r2SCAN+rVV10 predicts that SiAs4Te7 (space group #164) has an E_form of 0.04 eV per atom.
r2SCAN predicts that AlTiN (space group #164) has an E_form of -1.12 eV per atom.
r2SCAN+rVV10 gives ZnSnS (space group #143) an E_form of -0.57 eV per atom.
r2SCAN+rVV10 predicts that CuTaWO7 (space group #4) has an E_form of -2.12 eV per atom.
r2SCAN+rVV10 predicts that ZnRuF7 (space group #19) has an E_form of -2.16 eV per atom.
r2SCAN+rVV10 gives BiRuF7 (space group #14) an E_form of -2.27 eV per atom.
r2SCAN gives La2RhSe (space group #194) an E_form of -1.33 eV per atom.
r2SCAN+rVV10 predicts that P2O2Te (space group P1) has an E_form of -1.15 eV per atom.